Simulation summary

We ran DFT-r2SCAN on Mg substituting for Mo in MoB in C2/c (1 in 14) and found that its lattice constant a is 3.165 Å, its unit-cell parameter b is 8.485 Å, its unit-cell parameter c is 3.075 Å, its doped-site bond distance d_avg, averaged over the 7 nearest neighbours is 2.382 Å and its volume change per atom is 0.243 %.
When a neutral vacant N site (VN) in OsCd2C6N6 in P-31m, No. 162 (30-atom cell) is calculated with DFT-PBEsol, the total magnetization of the cell is 1 μB and the maximum atom-resolved spin moment is 0.265 μB.
When a neutral Ni-on-Pt antisite (next to 4 Fe, 4 Ni and 4 Pt) in Fe2Pt3Ni3 in F222 (32-atom cell) is calculated with DFT-r2SCAN, the mean radial shift ⟨Δr⟩ of the defect's first neighbours (negative if inward) is -0.042 Å and the maximum host-atom displacement Δr_max is 0.053 Å.
We ran DFT-HSE06 on the (100) face of Ti3Ga in Pmmn, No. 59 (9.2 Å film) and found that its E_vac − EF is 4.4 eV.
We ran DFT-r2SCAN on a neutral Hf vacancy in HfFePd6 in P63/mmc (32-atom cell) and found that its mean radial shift ⟨Δr⟩ of the defect's first neighbours (negative if inward) is -0.026 Å and its maximum host-atom displacement Δr_max is 0.145 Å.
When Tl-site Cd (CdTl) in RbTlIn2I4 in P2/m, No. 10 (1 in 4) is calculated with optPBE-vdW (remark: doubtful: it includes the strain energy of another functional's geometry), the substitutional energy is 1.3 eV.
We ran vdW-DF-C09 on LiBaNb2O6 in P4/mmm, No. 123 and found that its DOS near EF (about ±0.4 eV) is 0.172 states/eV per atom.
We ran DFT-HSE06 on Ni4ZnAl3 in P4/mmm, No. 123 and found that its DOS near EF (about ±0.2 eV) is 0.310 states/eV per atom.
When Nb2W2S7Te in P3m1, No. 156 is calculated with HSE06+D3(BJ), the bulk modulus K is 70 GPa.
We ran OFR2 on Zn-site In (InZn) (site 2 of 2) in ZnSbN in Cm, No. 8 (1 in 10) (remark: doubtful: the average over energy may be far from the value at the Fermi level itself, and can even change the other way) and found that its DOS near EF (about ±0.4 eV) is 0.168 states/eV per atom.
We ran r2SCAN+D3(BJ)-ATM+SOC on the (101) face of Hf5PtZn4 in P4/mmm, No. 123 (6.5 Å film) (remark: doubtful: it includes the strain energy of another functional's geometry) and found that its surface formation energy is 2.1 J m-2.
We ran MACE-MPA-0 (machine-learned potential) on a neutral vacant Pt site (VPt) (next to 4 Se and 2 Te) in Pt2Se3Te in P1, No. 1 (36-atom cell, from the pure elements) (remark: doubtful: it includes the strain energy of another functional's geometry) and found that its formation energy E_f is 2.0 eV.
We ran optB88-vdW on the (010) surface of ZrTaC2 in Pmmn (6.8 Å film) and found that its computed Eg is 0.0 eV.
When the (001) face of AgIn4 in I4/m, No. 87 (7.3 Å film) is calculated with DFT-PBEsol (remark: doubtful: the cell's symmetry or starting geometry may have kept it from a lower structure), the DOS near EF (about ±0.2 eV) is 0.535 states/eV per atom.
We ran revTPSS on MgCdSn8Te10 in P4/m, No. 83 (remark: doubtful) and found that its DOS near EF (about ±0.4 eV) is 0.122 states/eV per atom.
We ran MACE-MPA-0 (machine-learned potential) on Li2TeS3 in P21/c, No. 14 and found that its formation energy per atom is -0.7 eV atom⁻¹.
When Ti2CrZn in P4/mmm is calculated with DFT-PBEsol, the DOS near EF (about ±0.2 eV) is 0.967 states/eV per atom, the mean carrier speed at the Fermi energy is 2.842 10⁵ m/s, the Hill shear modulus is 44.40 GPa, the modulus of elasticity (Hill average) is 120.7 GPa, the C11 is 233.0 GPa and the C12 is 109.9 GPa.
When the (010) face of Pb3SeTe2 in C2/c, No. 15 (13.4 Å film) is calculated with DFT-r2SCAN, the computed Eg is 1.2 eV.
We ran DFT-r2SCAN on the (11-20) face of Mo2CSi in P-6m2, No. 187 (8.9 Å film) and found that its E_vac − EF is 4.2 eV.
We ran DFT-r2SCAN on a neutral native Ga interstitial (Ga_i) in YGa5Al in P4/mmm, No. 123 (28-atom cell) and found that its DOS near EF (about ±0.4 eV) is 0.362 states/eV per atom.
We ran MACE-MPA-0+D3(BJ) (machine-learned potential) on the (11-20) surface of MgHg3ZnTe5 in R3m (9.1 Å film) and found that its surface formation energy is 0.3 J m-2.
When a neutral vacant Sb site (VSb) in inverse Heusler Mn2CoSb (32-atom cell, from the pure elements) is calculated with PET-OMat-S (machine-learned potential), the formation energy E_f is 0.2 eV.
We ran HISS on the (001) face of Cd2CuP2O8 in P-1, No. 2 (6.5 Å film) and found that its maximum atom-resolved spin moment is 0.794 μB.
When Pt2Al3 in C2/m, No. 12 is calculated with DFT-PBEsol, the V/N is 16 Å3/atom.